4-hydroxypent-3-en-2-one adsorbed on the bare Rh(111) surface, undissociated, 1.01 molecules/nm² / rev-vdW-DF2 / shortest C_ads–Rh_surf bond distance: 2.14 Å
w-Ga0.75Sc0.25N:La with La at 8.33% of cation sites, zero external stress, random alloy modelled by one Ga32Sc12La4N48 SQS / DFT (r2SCAN) (remark: not checked against measurements) / thickness coupling coefficient kt²: 9.3 %
amorphous Al2O3 with 7.2 OH per nm², reaction Mo(CO)6 → Mo(CO)5* + CO at a full inhibitor layer of benzotriazole (bound by benzotriazole + OH* → C6H4N3* + H2O; 3.6 per nm²), less one molecule per cell,, 1.11 nm² cell / ωB97M-V//r2SCAN+rVV10 (remark: not checked against measurements; one patch of a glass that a learned potential made; the slab has a lower form) / apparent barrier (transition state vs. separated reactants): 0.44 eV / ΔE‡ (from the adsorbed state): 1.32 eV / ΔE_rxn (separated reactants → adsorbed products): 0.41 eV / ΔE, separated reactants → separated products: 0.51 eV
Sc3PbC (space group Pm-3m), geometry optimized at the r²SCAN level / LAK + Boltzmann transport with a constant relaxation time (remark: the same calculation in r2SCAN missed its lab check on Hall coefficients for a constant mean free path) / ordinary RH at 295 K (low-field limit, negative if electron-like): -4.21 ×10⁻¹⁰ m³/C